DFT (r2SCAN) run on tetragonal tungsten iron silicide (WFe3Si2) (space group No. 123), at 6 GPa finished: near-Fermi-level density of states (DOS, window half-width ≈ 0.2 eV) = 0.390 states/eV per atom
optB88-vdW run on tetragonal Nb4W5Mo intermetallic (space group No. 123) finished: near-Fermi-level density of states (DOS, window half-width ≈ 0.2 eV) = 0.508 states/eV per atom
DFT (r2SCAN) run on rhombohedral silver samarium selenide (AgSmSe2) (space group No. 166) (remark: doubtful: the cells may be in different spin or electronic states, so their differences needn't come from the stated change) finished: near-Fermi-level density of states (DOS, window half-width ≈ 0.2 eV) = 1.486 states/eV per atom, mean Fermi speed = 0.926 10⁵ m/s, spin polarisation in the vicinity of the Fermi level = 78.55 %
r²SCAN+rVV10 run on monoclinic zirconium chromium selenide (ZrCrSe4) (space group No. 10) finished: near-Fermi-level density of states (DOS, window half-width ≈ 0.2 eV) = 0.416 states/eV per atom, spin polarisation in the vicinity of the Fermi level = 49.44 %, highest spin magnetic moment among all atomic sites = 2.934 μ_B
DFT (r2SCAN) run on trigonal WTa2S2Te4 (space group No. 156) finished: near-Fermi-level density of states (DOS, window half-width ≈ 0.2 eV) = 0.848 states/eV per atom
LDA (VWN) run on Nb8Au (space group I4/mmm) finished: near-Fermi-level density of states (DOS, window half-width ≈ 0.2 eV) = 0.901 states/eV per atom
hybrid DFT (HSE06) run on Zr4FeCu3 (space group P4/mmm) finished: near-Fermi-level density of states (DOS, window half-width ≈ 0.2 eV) = 0.506 states/eV per atom, spin polarisation in the vicinity of the Fermi level = -23.51 %, highest spin magnetic moment among all atomic sites = 2.675 μ_B
DFT (PBEsol) run on tetragonal In2SbAl2P5 (space group No. 119), lattice fixed to that of In2GaAl2P5 finished: near-Fermi-level density of states (DOS, window half-width ≈ 0.2 eV) = 0.281 states/eV per atom
BLYP run on orthorhombic Y3AgPd2Si2Ge (space group No. 38) finished: near-Fermi-level density of states (DOS, window half-width ≈ 0.2 eV) = 0.561 states/eV per atom
DFT (PBEsol) run on LaPd4Al3 (space group C2/m), -2% biaxial strain in the (0001) plane (remark: doubtful: it relaxed to a cell whose proportions differ from the given one's by over 8%) finished: near-Fermi-level density of states (DOS, window half-width ≈ 0.2 eV) = 0.507 states/eV per atom, strain energy Es = 9.903 meV/atom, average in-plane stress (σxx + σyy)/2 (tensile > 0) = -4.631 GPa
DFT (PBEsol) run on tetragonal VWFe intermetallic (space group No. 129) finished: near-Fermi-level density of states (DOS, window half-width ≈ 0.2 eV) = 0.569 states/eV per atom, spin polarisation in the vicinity of the Fermi level = 3.98 %, highest spin magnetic moment among all atomic sites = 1.986 μ_B, magneto-crystalline anisotropy energy per atom (positive values indicate an easy axis) = -0.138 meV/atom, MCA energy density (+ easy axis, − easy plane) = -1.681 MJ/m³, local orbital moment on the most magnetic species = 0.051 μ_B
DFT-LDA run on orthorhombic Ag2SnGeTe4 (space group No. 42) finished: near-Fermi-level density of states (DOS, window half-width ≈ 0.2 eV) = 0.138 states/eV per atom